formula, space group, case, theory, remark, result
LuCd, -, "(110) film, about 13 Å thick, with Hg for the outermost Cd", r2SCAN meta-GGA, -, vacuum work function 3.79 eV
WC-type molybdenum monocarbide, -, "Ge_Mo, 1 of 18 replaced", DFT (PBEsol), -, ΔE_sub 4.93 eV
Pd4Te, P-421c, -, DFT (PBEsol), -, formation energy per atom -0.18 eV atom⁻¹
SrCuNiF6, C2, "F_i⁰, 27-atom cell, chemical potentials of the pure elements", DFT (PBEsol), -, E_f -1.11 eV
TiIrCoSi(1 1 0), F-43m, 4.2 Å thin film, DFT-LDA, not the ground state, magnetic moment 0.00 μB/atom
La2RhBi4, P-4m2, "Pb_Bi (site 2 of 3), 1 of 16 replaced", rev-vdW-DF2, -, ΔE_sub 0.31 eV
Ta4Nb2C3, P31m, "Ta_Nb⁰, 27-atom cell, chemical potentials of the pure elements", HSE06 hybrid DFT, doubtful: it includes the strain energy of another functional's geometry, E_f -0.17 eV
Sb6SeTe8, -, "neutral Te vacancy (site 2 of 4) in a sheet, 30-atom cell", LAK, -, conduction band minimum below the vacuum level 4.04 eV
Fr2ScAgCl6, Fm-3m, -, MS1, -, V/N 30.2 Å^3/atom
BaCuGa2, Cmcm, -, r2SCAN meta-GGA, -, density of states N(E) averaged over approximately EF ± 0.2 eV 0.437 states/eV per atom; GH 28.68 GPa; isotropic Young's modulus in the Voigt–Reuss–Hill (VRH) scheme 72.76 GPa; isotropic Poisson ratio (VRH) 0.268; vL (polycrystal) 3.826 km/s; transverse sound velocity vt of the polycrystalline aggregate 2.153 km/s
CaSr3Ni, Fmm2, -, HSE06 hybrid DFT, -, density of states N(E) averaged over approximately EF ± 0.4 eV 0.599 states/eV per atom
Fr2KFeF6, Fm-3m, -, HSE06 hybrid DFT, -, computed largest energy gap near the Fermi level 5.197 eV; computed energy gap between occupied and unoccupied states 5.197 eV; largest local magnetic moment (spin contribution) 4.346 μ_B
Cs2MgCrH6, P-3m1, -, TASK, -, largest local magnetic moment (spin contribution) 2.136 μ_B
tellurium(VI) oxide (TeO3), R-3c, "Sn_Te, 1 of 8 replaced", rev-vdW-DF2, doubtful: it includes the strain energy of another functional's geometry, ΔE_sub 1.15 eV
Ni15Sn4Sb, P4/mmm, -, DFT (PBEsol), -, formation energy per atom -0.22 eV atom⁻¹
ScInAl(11-20), P-6m2, 7.0 Å thin film, N12-SX, doubtful, density of states N(E) averaged over approximately EF ± 0.2 eV 0.438 states/eV per atom
Ti2TaMo2, R-3m, "Ta_Ti⁰, 35-atom host supercell", r2SCAN meta-GGA, -, density of states N(E) averaged over approximately EF ± 0.4 eV 1.031 states/eV per atom
Ti2Ga3, P4/m, "(100) surface, 9.3 Å film", DFT (PBEsol), -, surface energy per unit area 1.77 J m-2
6H-SiC, P63mc, "Mo substituting for Si (site 1 of 3), 16.7% Mo", r2SCAN meta-GGA, -, computed energy gap between occupied and unoccupied states 0.000 eV
ZrNb2N(1 0 0), P4/nmm, 6.6 Å thin film, DFT-LDA, -, density of states N(E) averaged over approximately EF ± 0.2 eV 1.010 states/eV per atom
HfIr2Zn, Fm-3m, -, HSE06 hybrid DFT, -, computed energy band gap 0.00 eV
Ca5Mg3C16, Fmmm, -, vdW-DF, doubtful: it includes the strain energy of another functional's geometry, excess enthalpy over a mechanical mixture of P42/mnm MgC2 and P42/mnm CaC2 9.071 meV atom⁻¹
Al2GeS, I-42d, -, PET-OMat-S (machine-learned potential), -, lowest ω_opt(Γ) (< 0 if imaginary) 92.47 cm-1
Cd4Zn2S3Se3, Cm, -, DFT (PBEsol), -, computed largest energy gap near the Fermi level 0.796 eV; computed energy gap between occupied and unoccupied states 0.796 eV
LaPd2O4, I41/a, "neutral O interstitial, 28-atom cell", HISS, -, density of states N(E) averaged over approximately EF ± 0.4 eV 0.136 states/eV per atom
BaSr2Ag6(10-10), P6/mmm, 21.4 Å thin film, DFT (PBEsol), -, density of states N(E) averaged over approximately EF ± 0.2 eV 0.369 states/eV per atom
InGa2Al3Sb4P2, P1, -, HSE06 hybrid DFT, -, computed energy band gap 1.25 eV
TiFe4Au, F-43m, "V_Au⁰, 24-atom host supercell", DFT (PBEsol), doubtful, average outward displacement of the defect's nearest neighbors -0.035 Å; largest host-atom relaxation distance 0.067 Å
Sr2BaBN3, P4/mmm, -, HSE06 hybrid DFT, -, median optical transition energy 6.604 eV
Co9B2Si4, I-42m, "V_Co⁰ (12-fold site), 30-atom host supercell", DFT-LDA, -, density of states N(E) averaged over approximately EF ± 0.4 eV 0.855 states/eV per atom; spin polarisation near the Fermi level -18.18 %; total spin moment per cell 5.511 μ_B; largest local magnetic moment (spin contribution) 0.557 μ_B
PdCu7, Fm-3m, "Ag substituting for Pd, 1 in 4", DFT (PBEsol), -, ΔE_sub 0.85 eV
Ba5Al5P, P-6m2, "V_Ba⁰ (9-fold site), 44-atom cell, chemical potentials of the pure elements", r2SCAN+SOC, -, E_f 0.60 eV